Calculated properties

When Al with 0.24% Ca, 60 nm grains and Σ5(310) boundaries is calculated with PBE segregation energy in McLean's isotherm, the solute remaining in the grains is 0.027 at%. We ran PBE with saddles on Cu with 0.18% Zr, 80 nm grains and Σ5(100) twist boundaries and found that its solute remaining in the grains is 0.089 at%, its ΔE_seg is -0.913 eV and its log₁₀(τ/h) is 3.95.